When F on O's site in amorphous InGaZnO4 (cooled at 270 K/ps) (at an O site originally bonded to Zn at 1.89 Å, Zn at 1.95 Å, Zn at 2.10 Å, In at 2.17 Å) is calculated with r²SCAN (remark: a learned potential made the glass; not checked against measurements; one site in one model; includes a lasting rearrangement of the glass), the (+/-) defect level below the bottom of the conduction band is -0.33 eV.